optB88-vdW predicts that yttrium aluminum oxide (YAlO₃) (No. 167) has a total-energy difference E − E_Pm3̄m of -100.3 meV/atom.